When Cu$_{2}$TeSe (P4mm) is calculated with DFT (PBEsol), the net spin moment is 0.00 μB per atom.
When GaCrF$_{6}$ (R$\bar{3}$) is calculated with r2SCAN+U, the net spin moment is 0.38 μB per atom.
We ran r2SCAN+rVV10 on scheelite-type silver perrhenate and found that its net spin moment is 0.00 μB per atom.
We ran r2SCAN+rVV10 on KAg (Fm$\bar{3}$m) and found that its net spin moment is 0.00 μB per atom.
We ran DFT (r2SCAN) on RbZnAs (P$\bar{6}$m2) and found that its net spin moment is 0.00 μB per atom.
When Na3MoO3F3 (R3) is calculated with r2SCAN+rVV10, the net spin moment is 0.00 μB per atom.
When Li2Mg2HgCd5 (Amm2) is calculated with DFT (r2SCAN), the net spin moment is 0.00 μB per atom.
We ran DFT (r2SCAN) on K2SiF6 (P-3m1) and found that its net spin moment is 0.00 μB per atom.
When K$_{3}$TlF$_{4}$ (Pm$\bar{3}$m) is calculated with hybrid DFT (HSE06), the net spin moment is 0.00 μB per atom.
When K$_{4}$B$_{5}$N$_{5}$F$_{4}$ (Pc) is calculated with DFT (r2SCAN), the net spin moment is 0.00 μB per atom.
When Sr$_{2}$H$_{2}$S$_{3}$ (P$\bar{3}$m1) is calculated with HSE06+D3, the net spin moment is 0.00 μB per atom.
We ran DFT (r2SCAN) on MgPd$_{2}$Ag (Fm$\bar{3}$m) and found that its net spin moment is 0.00 μB per atom.
When ScAlN$_{2}$ (R$\bar{3}$m) is calculated with r2SCAN+rVV10, the net spin moment is 0.00 μB per atom.
When GeF4 (I-43m) is calculated with DFT (r2SCAN), the net spin moment is 0.00 μB per atom.
We ran DFT (r2SCAN) on γ-lithium phosphate and found that its net spin moment is 0.00 μB per atom.
We ran DFT (r2SCAN) on Zr$_{5}$NiPb$_{3}$ (P6$_{3}$/mcm) and found that its net spin moment is 0.00 μB per atom.
When matlockite lead chlorofluoride is calculated with hybrid DFT (HSE06), the net spin moment is 0.00 μB per atom.
We ran DFT (r2SCAN) on tetragonal TmB2C2 (I4/mcm) (remark: 4f moments left out) and found that its net spin moment is 0.00 μB per atom.
When rhombohedral germanium selenide (R3m) is calculated with rev-vdW-DF2, the net spin moment is 0.00 μB per atom.
We ran r2SCAN+rVV10 on Rb$_{2}$Tl$_{3}$InCr$_{6}$O$_{24}$ (Cm) and found that its net spin moment is 0.00 μB per atom.
We ran r2SCAN+rVV10 on Sn2P2S6 (Pc) and found that its net spin moment is 0.00 μB per atom.
We ran r2SCAN+D4 on PICl$_{6}$ (P$\bar{4}$2$_{1}$m) and found that its net spin moment is 0.00 μB per atom.
When Ba$_{2}$BiGaO$_{6}$ (Fm$\bar{3}$m) is calculated with DFT (r2SCAN), the net spin moment is 0.00 μB per atom.
When MgNi$_{2}$Zn (I4/mmm) is calculated with DFT (r2SCAN), the net spin moment is 0.00 μB per atom.
We ran DFT (PBEsol) on RaBaPt$_{2}$ (P$\bar{6}$m2) and found that its net spin moment is 0.00 μB per atom.
We ran DFT (r2SCAN) on dicalcium nitride (Ca$_{2}$N) (I4$_{1}$/amd) and found that its net spin moment is 0.27 μB per atom.
We ran DFT (r2SCAN) on Co$_{3}$AlO$_{6}$ (C2/m) and found that its net spin moment is 0.00 μB per atom.
When ZnIn2SnN4 (Pc) is calculated with DFT (r2SCAN), the net spin moment is 0.00 μB per atom.
We ran DFT (r2SCAN) on ThCoH$_{8}$ (Fm$\bar{3}$m) and found that its net spin moment is 0.00 μB per atom.
When KNaMg2H6 (Fm-3m) is calculated with r2SCAN+rVV10, the net spin moment is 0.00 μB per atom.
When YAlAc$_{2}$O$_{6}$ (Fm$\bar{3}$m) is calculated with DFT (r2SCAN), the net spin moment is 0.00 μB per atom.
We ran DFT (r2SCAN) on PtCd$_{4}$ (Im$\bar{3}$m) and found that its net spin moment is 0.00 μB per atom.